With r2SCAN+rVV10, we obtain for (001)-oriented polar orthorhombic Hf₀.₅Zr₀.₅O₂ (space group Pca2_1) between short-circuited (110)-oriented molybdenum electrodes (film: ordered alloy of 8 cation planes, electrodes: bcc Mo strained to the film, interfaces: abrupt, single domain, P reference: cubic fluorite, added H at top interface: 1/2 per outermost cation, P direction: away from top interface) (remark: not checked against measurements; includes any change in the interface's reconstruction) an energy change from the stoichiometric interface (relative to H2 at 0 K, uncorrected) of -0.42 eV per H added.